the aqueous oxidation of the Si-H bond of Si-H at a corner of a ten-atom cage cut from silicon and capped with H, as on a (111) face (a cluster model of silicon) by H2SO5, 3 further explicit waters, etchant at 1 mol/L, its parts already together, one-step oxidation / ωB97M-V/SMD//B3LYP-D4 (remark: this method missed its lab check; B3LYP-D4 and ωB97M-V disagree, so the saddle may be misplaced; probably too high, as this functional overestimates saddles with a long O-O bond) / gas-phase electronic part of the Gibbs energy barrier at 25 °C: 94.1 kJ/mol / continuum solvation part of the Gibbs energy barrier at 25 °C: 3.1 kJ/mol / zero-point part of the Gibbs energy barrier at 25 °C: -10.8 kJ/mol / thermal enthalpy part of the Gibbs energy barrier at 25 °C: 4.6 kJ/mol / entropic (-TΔS) part of the Gibbs energy barrier at 25 °C: 45.8 kJ/mol
F⁻ attack on a Sn(OH)-OSnOH cluster representing SnO with Sn–O bond rupture in aqueous medium, pathway with the entering group first bound to the metal, at 1 M etchant with 3 more explicit waters / ωB97M-V/SMD//B3LYP-D4 (remark: this method missed its lab check; the metal has fewer neighbors than in many solids, so may react far more easily than its film; the metal may hold too few waters; ωB97M-V's barriers on metals are below measured ones; forms with a further bridge, which can be much lower, were left out) / gas-phase electronic part of the Gibbs energy barrier at 25 °C: -3.9 kJ/mol / continuum solvation part of the Gibbs energy barrier at 25 °C: 31.3 kJ/mol / zero-point part of the Gibbs energy barrier at 25 °C: -0.4 kJ/mol / thermal enthalpy part of the Gibbs energy barrier at 25 °C: -3.4 kJ/mol / entropic (-TΔS) part of the Gibbs energy barrier at 25 °C: 6.6 kJ/mol
Si-Si oxidation in Si(SiH3)2F-SiH3 (Si cluster model) by aqueous H2O2 + HF, 3 extra explicit H2O, preassociated etchant at 1 mol/L, multistep oxidation / ωB97M-V/SMD//B3LYP-D4 (remark: this method missed its lab check) / gas-phase electronic part of the Gibbs energy barrier at 25 °C: 61.6 kJ/mol / continuum solvation part of the Gibbs energy barrier at 25 °C: -27.8 kJ/mol / zero-point part of the Gibbs energy barrier at 25 °C: 0.5 kJ/mol / thermal enthalpy part of the Gibbs energy barrier at 25 °C: 0.4 kJ/mol / entropic (-TΔS) part of the Gibbs energy barrier at 25 °C: 53.1 kJ/mol
solution-phase oxidation by HO2⁻ of the Si–Ge linkage in Si(OH)3–Ge(GeH3)3 (a cluster mimicking SiGe, with water as solvent), with 3 extra water molecules treated explicitly, 1 mol L⁻¹ etchant, oxidation via a multistep mechanism / ωB97M-V/SMD//B3LYP-D4 (remark: this method missed its lab check; a structure keeps a stray imaginary mode; ωB97M-V's barriers for Ge and SiGe are far above those from measured etch rates) / gas-phase electronic part of the Gibbs energy barrier at 25 °C: 32.6 kJ/mol / continuum solvation part of the Gibbs energy barrier at 25 °C: 0.0 kJ/mol / zero-point part of the Gibbs energy barrier at 25 °C: 0.4 kJ/mol / thermal enthalpy part of the Gibbs energy barrier at 25 °C: -2.5 kJ/mol / entropic (-TΔS) part of the Gibbs energy barrier at 25 °C: 4.0 kJ/mol